* YBiTe3 (R3m), (0001) in-plane biaxial strain of +1.6%: MACE-MPA-0+D3(BJ) (machine-learned potential) volume 34.0 A^3/atom
* BaZnOSe (Pm), (001) in-plane biaxial strain of -1.5%: DFT-PBE electron band mass 0.37 m₀
* K2Sr8Si3S5 (Fmm2), pressurized to 1.5 GPa: DFT-PBE (remark: doubtful: the average over energy may be far from the value at the Fermi level itself, and can even change the other way) mean density of states in a window of roughly ±0.4 eV centred on E_F 0.466 states/eV per atom
* NbWMo2Se8 (Pmm2), (010) in-plane biaxial strain of -0.8%: GFN1-xTB (tight binding) mean density of states in a window of roughly ±0.4 eV centred on E_F 0.303 states/eV per atom, elastic strain energy 1.131 meV/atom, mean biaxial stress (tension positive) -1.278 GPa
* HfCoSiGe (Pm): DFT-r2SCAN (remark: doubtful: it includes the strain energy of another functional's geometry) heat of formation -0.28 eV per atom
* BaCaTi2O6 (Imm2), -1% uniaxial strain along [100]: SevenNet-0 (machine-learned potential) elastic strain energy 0.748 meV/atom, uniaxial normal stress (compression negative) -1.882 GPa
* WSnO4 (Cmmm): DFT-PBEsol mean density of states in a window of roughly ±0.2 eV centred on E_F 0.434 states/eV per atom
* Mo2SeTe3 (P3m1), +2% axial strain along [0001] at fixed cross-section: rVV10 lowest zone-center optical phonon frequency (negative if imaginary) 19.57 cm^-1